First-principles data

Q: What does r2SCAN+U give for Br₈In₂PbU (P1̄, #2)?
A: The volume is 38.9 Å³/atom.